Simulation summary

HSE06@PBE run on ordered Sn1.5Ge0.5SiN4 (Pm, #6), uniaxially strained by +1.5% along [010] finished: computed band gap = 2.27 eV
LDA run on NaMo2O4 (Fd-3m, #227) (remark: not the ground state) finished: computed band gap = 0.00 eV